Calculations on Au2Ca3Si4 (space group #12) with DFT (r2SCAN) yield a bulk modulus of 74 GPa.
With DFT (r2SCAN), we obtain for FeInZr2 (space group #123) an interband ε2 (3 eV) of 18 and an interband ε2 (5 eV) of 11.